When orthorhombic Ag4 Br7 Rb1 (Immm) is calculated with r2SCAN+rVV10, the colour CIELAB (L*) is 24, the colour CIELAB (a*) is 39, the colour CIELAB (b*) is -6 and the colour CIELAB (C*) is 40.

We ran r2SCAN meta-GGA on monoclinic Cu1 O4 P1 (P21/c) and found that its mean Bader charge (Cu) is 1.45 e, its mean Bader charge (P) is 3.87 e and its mean Bader charge (O) is -1.33 e.

When monoclinic Co2 Ir1 La8 (C2/m) is calculated with r2SCAN meta-GGA, the electrons per atom (filled shells, Ir 5d) is 7.9 and the band centre from the Fermi level (filled shells, Ir 5d) is -3.01 eV.

We ran r2SCAN meta-GGA on Sc2ZrPd4Ge4 (Immm) and found that its mean interband ε2 from 800 to 2500 nm is 27.

We ran r2SCAN meta-GGA on hexagonal Hf3 O1 (P6322) and found that its volume is 17.1 Å³ per atom.

When orthorhombic In2 La5 Te2 (Cmce) is calculated with r2SCAN+rVV10, the nearest neighbours (In–In) is 2.96 Å and the nearest neighbours (La–Te) is 3.30 Å.

When tetragonal Al1 Cr4 Nb5 (P4/mmm) is calculated with r2SCAN meta-GGA, the shear modulus is 53.0 GPa, the Young's modulus is 145 GPa, the Poisson ratio is 0.37, the density is 7.61 g/cm³, the hydrostatic bulk modulus is 178 GPa and the universal anisotropy index is 0.61.

When orthorhombic Eu1 Li1 O2 (Pnma) is calculated with r2SCAN meta-GGA, the volume is 13.1 Å³ per atom.

We ran r2SCAN+U on tetragonal Mn1 O4 Zn2 (P4322) and found that its bulk over shear modulus is 2.57, its longitudinal sound speed is 6.98 km/s, its transverse sound speed is 3.53 km/s, its mean sound speed is 3.96 km/s, its Debye temperature is 541 K and its minimum lattice thermal conductivity is 1.6 W/(m K).

We ran r2SCAN meta-GGA on orthorhombic C1 Ge1 Y3 (Pnma) and found that its nearest neighbours (Y–C) is 2.49 Å and its nearest neighbours (Y–Ge) is 2.91 Å.

We ran r2SCAN meta-GGA on orthorhombic Nb2 Ru2 Zn1 (Cmcm) and found that its electrons per atom (filled shells, Nb 4d) is 4.2, its band centre from the Fermi level (filled shells, Nb 4d) is -2.75 eV, its electrons per atom (filled shells, Ru 4d) is 7.4, its band centre from the Fermi level (filled shells, Ru 4d) is -2.69 eV, its electrons per atom (filled shells, Zn 3d) is 9.9 and its band centre from the Fermi level (filled shells, Zn 3d) is -7.01 eV.

When HfZrB3 (Cmcm) is calculated with r2SCAN meta-GGA, the mean Bader basin volume (Hf) is 14.0 Å³, the mean Bader basin volume (Zr) is 11.8 Å³ and the mean Bader basin volume (B) is 10.3 Å³.

We ran r2SCAN meta-GGA on cubic B1 Mg8 Rh4 (Fd-3m) and found that its bulk modulus is 83 GPa.

We ran r2SCAN+rVV10 on orthorhombic K2 P2 Pd1 S6 (Pnma) and found that its bulk over shear modulus is 1.83, its longitudinal sound speed is 3.33 km/s, its transverse sound speed is 1.87 km/s, its mean sound speed is 2.08 km/s, its Debye temperature is 213 K and its minimum lattice thermal conductivity is 0.46 W/(m K).

We ran r2SCAN meta-GGA on tetragonal La4 Mg3 Ni1 (P4/mmm) and found that its nearest neighbours (La–Ni) is 3.10 Å and its nearest neighbours (La–Mg) is 3.42 Å.

When monoclinic As1 Ba5 I5 (C2/m) is calculated with HSE06 hybrid DFT, the calculated band gap with spin-orbit coupling is 0.00 eV.

When monoclinic H2 O13 Ti6 (C2/m) is calculated with HSE06 hybrid DFT, the calculated least direct gap is 4.63 eV and the calculated band gap with spin-orbit coupling is 4.61 eV.

When tetragonal Co1 Ho2 In8 (P4/mmm) is calculated with r2SCAN meta-GGA, the mean Bader basin volume (Ho) is 17.8 Å³, the mean Bader basin volume (Co) is 15.7 Å³ and the mean Bader basin volume (In) is 24.7 Å³.

We ran r2SCAN meta-GGA on trigonal Fe1 Pd3 S6 Tl2 (P-3m1) and found that its hole mass (in the ab plane) is 4.1 m_e and its hole mass (along c) is 5.4 m_e.

We ran r2SCAN+U on tetragonal F6 Li1 Ni1 Rb2 (I4/mmm) and found that its nearest neighbours (Ni–F) is 1.83 Å, its nearest neighbours (Li–F) is 1.93 Å and its nearest neighbours (Rb–F) is 2.87 Å.

We ran r2SCAN meta-GGA on orthorhombic Al1 Ta6 W5 (Immm) and found that its mean Bader charge (Ta) is 0.63 e, its mean Bader charge (W) is -0.82 e and its mean Bader charge (Al) is 0.34 e.

We ran r2SCAN+U+rVV10 on monoclinic Br6 Mn2 Rb1 Tl1 (C2/c) and found that its energy above hull is 87 meV/atom, its density is 4.28 g/cm³ and its formation energy with spin-orbit coupling is -1.265 eV/atom.

When tetragonal In1 Nb2 Ti3 (P4/mmm) is calculated with r2SCAN meta-GGA, the electrons per atom (filled shells, Ti 3d) is 2.8, the band centre from the Fermi level (filled shells, Ti 3d) is -1.27 eV, the electrons per atom (filled shells, Nb 4d) is 4.4, the band centre from the Fermi level (filled shells, Nb 4d) is -1.53 eV, the electrons per atom (filled shells, In 5s) is 1.2 and the band centre from the Fermi level (filled shells, In 5s) is -6.03 eV.

We ran r2SCAN+rVV10 shifted to the HSE06 gap on tetragonal Bi1 Eu2 Rb2 Sb1 (P4mm) and found that its refractive index at 589 nm (across c) is 2.19 and its refractive index at 589 nm (along c) is 2.44.